We ran PET-OMat-S (machine-learned potential) on a neutral Si-site vacancy (site 3 of 7) in Sn5Si7 (tin silicide) [Pmm2] (Sn-rich limit, 24-atom supercell) and found that its formation energy is 2.3 eV.

When a neutral Zn vacancy (7-fold site) in Ba2Zn6Sn3 [P31m] (33-atom cell, from the pure elements) is calculated with HSE (remark: doubtful: it includes the strain energy of another functional's geometry), the formation energy is 1.0 eV.

We ran HSE on a neutral O-site vacancy in CuRa2PoO6 [Fm-3m] (40-atom cell, μ_i = μ_i(pure element)) (remark: doubtful: it includes the strain energy of another functional's geometry) and found that its formation energy is -1.1 eV.

We ran MACE-MPA-0 (machine-learned potential) on a neutral La vacancy in LaMn2Al2C [P4/mmm] (24-atom cell, from the pure elements) and found that its formation energy is 3.2 eV.

We ran PET-OMAD-S (machine-learned potential) on the neutral Zn self-interstitial in LaZnHfAs3 (lanthanum zinc hafnium arsenide) [P21/m] (24-atom cell, μ_i = μ_i(pure element)) and found that its formation energy is 0.4 eV.

When a neutral S-on-Mo antisite defect (next to 5 S and 1 Se) in ordered MoS1.2Se0.8 [Cm] (30-atom cell, μ_i = μ_i(pure element)) is calculated with rVV10, the formation energy is 5.4 eV.

We ran r²SCAN on a neutral Sr-on-Ca antisite defect (3-fold site) in Sr2Ca3Zn2 intermetallic [P-1] (35-atom cell, μ_i = μ_i(pure element)) and found that its formation energy is 0.1 eV.

We ran r²SCAN on a neutral Sr-site vacancy (site 2 of 2) in SrBiO3 (strontium bismuth oxide) [R3] (30-atom cell, μ_i = μ_i(pure element)) and found that its formation energy is 7.8 eV.

When the neutral Y self-interstitial in Y2RuPt3Ga4 intermetallic [P-4m2] (30-atom cell, μ_i = μ_i(pure element)) is calculated with HSE (remark: doubtful: it includes the strain energy of another functional's geometry), the formation energy is 3.1 eV.

When a neutral Hf-on-Nb antisite in Hf3TiNbN5 [R3m] (40-atom cell, from the pure elements) is calculated with r²SCAN (remark: doubtful), the formation energy is -1.7 eV.

When neutral H in an interstitial position in K2PtCl6-type ZrRb2Cl6 (36-atom cell, μ_i = μ_i(pure element)) is calculated with mBEEF (remark: doubtful: it includes the strain energy of another functional's geometry), the formation energy is 2.6 eV.

We ran GGA-PBEsol on a neutral C-site vacancy (next to 1 Mo and 3 Si) in Ti2Si2MoC5 [R3m] (40-atom cell, μ_i = μ_i(pure element)) and found that its formation energy is 1.1 eV.

We ran r²SCAN on a neutral Cl-site vacancy in rorisite (CaFCl) [P4/nmm] (48-atom cell, μ_i = μ_i(pure element)) and found that its formation energy is 4.9 eV.

We ran HSE on a neutral In-on-Rh antisite in SrRhZnIn [R3m] (32-atom cell, from the pure elements) (remark: doubtful: it includes the strain energy of another functional's geometry) and found that its formation energy is 1.0 eV.

We ran PET-OMAD-S (machine-learned potential) on a neutral Nb-site vacancy (site 3 of 5) in Nb12InSb3 (niobium indium antimonide) [Pmmm] (32-atom cell, μ_i = μ_i(pure element)) and found that its formation energy is 2.1 eV.

When a neutral Fe-on-Ni antisite defect in FePtNi2 intermetallic [I4/mmm] (32-atom cell, μ_i = μ_i(pure element)) is calculated with GGA-PBEsol, the formation energy is 0.0 eV.

When a neutral Ge-on-Si antisite defect in ordered Sn0.5GeSi1.5N4 [R3m] (28-atom cell, μ_i = μ_i(pure element)) is calculated with DFT-LDA (remark: doubtful: it includes the strain energy of another functional's geometry), the formation energy is 2.5 eV.

We ran r²SCAN+D3(BJ)-ATM+SOC on a neutral C-site vacancy (site 1 of 5) in ordered Ta0.5Nb0.5C [P-1] (32-atom cell, μ_i = μ_i(pure element)) (remark: doubtful: it includes the strain energy of another functional's geometry) and found that its formation energy is 0.6 eV.

When a neutral Cd-site vacancy (next to 1 Se and 3 Te) in ordered Cd0.6Hg0.4Se0.2Te0.8 [R3m] (40-atom cell, μ_i = μ_i(pure element)) is calculated with SOGGA (remark: doubtful: it includes the strain energy of another functional's geometry), the formation energy is 2.5 eV.

We ran vdW-DF-C09 on a neutral Y-site vacancy in YZrSe3 (yttrium zirconium selenide) [P-1] (30-atom cell, μ_i = μ_i(pure element)) (remark: doubtful: it includes the strain energy of another functional's geometry) and found that its formation energy is 3.6 eV.

We ran r²SCAN on a neutral Al-site vacancy (site 1 of 6) in Al6P3As2Sb [Cm] (36-atom cell, μ_i = μ_i(pure element)) and found that its formation energy is 3.8 eV.

We ran PET-OMat-S (machine-learned potential) on a neutral Co-on-Mg antisite in MgTaRuCo [F-43m] (32-atom cell, from the pure elements) and found that its formation energy is 1.2 eV.

When a neutral Se vacancy (4-fold site) in K3BiAs6Se12 [P-3] (44-atom cell, from the pure elements) is calculated with DFT-LDA (remark: doubtful: it includes the strain energy of another functional's geometry), the formation energy is 1.3 eV.

When the neutral O self-interstitial in IrMnO4 (iridium manganese oxide) [I41md] (24-atom cell, μ_i = μ_i(pure element)) is calculated with r²SCAN, the formation energy is 3.1 eV.

We ran GGA-PBEsol on a neutral Sr-site vacancy in cubic perovskite FeSrO3 (35-atom cell, μ_i = μ_i(pure element)) and found that its formation energy is 8.1 eV.

When a neutral S-site vacancy (site 4 of 7) in ordered Hf0.75Zr0.25S1.75Se0.25 [Pm] (24-atom cell, μ_i = μ_i(pure element)) is calculated with r²SCAN+D3(BJ), the formation energy is 4.7 eV.

We ran r²SCAN+D3(BJ) on a neutral Pd-site vacancy in CaYRhPd intermetallic [F-43m] (32-atom cell, μ_i = μ_i(pure element)) and found that its formation energy is 1.5 eV.

When a neutral Cu-site vacancy in Ti3Cu2O (titanium copper oxide) [P4132] (24-atom cell, μ_i = μ_i(pure element)) is calculated with MACE-MPA-0 (machine-learned potential), the formation energy is 1.8 eV.

When a neutral Cu-on-Al antisite defect in Y2Cu7Al intermetallic [P-4m2] (40-atom cell, μ_i = μ_i(pure element)) is calculated with MACE-MPA-0 (machine-learned potential), the formation energy is 0.8 eV.

When a neutral H interstitial in ScRhIn5 [P4/mmm] (28-atom cell, from the pure elements) is calculated with r²SCAN, the formation energy is 0.6 eV.

We ran HSE on a neutral O vacancy (site 3 of 4) in MgZn7O8 [C2] (32-atom cell, from the pure elements) (remark: doubtful: it includes the strain energy of another functional's geometry) and found that its formation energy is 4.4 eV.

When a neutral Al-site vacancy (site 2 of 4) in ordered Sc0.375In0.125Al0.5N [Cm] (32-atom cell, μ_i = μ_i(pure element)) is calculated with r²SCAN, the formation energy is 8.0 eV.